Calculations on a (112̄0)-oriented slab of LaSr (thickness ~12 Å, Ca replacing the outermost Sr atoms) with GGA-PBEsol yield a DOS near EF (about ±0.2 eV) of 1.868 states/eV per atom. Calculations on a nanosheet of Se₄SnZr [P2/m] (1L) with PW91 yield a DOS near EF (about ±0.2 eV) of 0.218 states/eV per atom. Calculations on a (112̄0) slab of β-B₂Mo [R3̄m] (9.0 Å thick film) with LDA yield a DOS near EF (about ±0.2 eV) of 0.430 states/eV per atom. Calculations on a (010) slab of GeSiTi₂ [P6̄m2] (7.0 Å thick film) with GGA-PBEsol yield a DOS near EF (about ±0.2 eV) of 1.063 states/eV per atom. With GGA-PBE, we obtain for the (100) surface of NbTiO4 [Cmmm] (6.6 Å film) a DOS near EF (about ±0.2 eV) of 0.453 states/eV per atom. Calculations on a (001) slab of C₃Hf₂Ti [Immm] (9.6 Å thick film) with GGA-PBEsol yield a DOS near EF (about ±0.2 eV) of 0.257 states/eV per atom. With GGA-PBE, we obtain for a (100) slab of MoSi₆VW [Fmm2] (4.5 Å thick film) a DOS near EF (about ±0.2 eV) of 0.725 states/eV per atom. With GGA-PBE, we obtain for the (10-10) surface of NiFe [R-3m] (3.6 Å film) a DOS near EF (about ±0.2 eV) of 1.163 states/eV per atom, a spin polarisation near the Fermi level of -70.93 % and a largest local magnetic moment (spin contribution) of 3.000 Bohr magnetons. Calculations on a (001) slab of Mo₂Re [Fmmm] (19.9 Å thick film) with LDA yield a DOS near EF (about ±0.2 eV) of 1.012 states/eV per atom. Calculations on the (100) surface of Cu3Sn [Pmmn] (8.7 Å film) with r²SCAN yield a DOS near EF (about ±0.2 eV) of 0.302 states/eV per atom. With r²SCAN, we obtain for a (110) slab of HgSnTi₂ [Pmmm] (7.3 Å thick film) a DOS near EF (about ±0.2 eV) of 1.107 states/eV per atom. With r²SCAN, we obtain for a (100) slab of Al₆Co [C2/m] (12.9 Å thick film) a DOS near EF (about ±0.2 eV) of 0.347 states/eV per atom.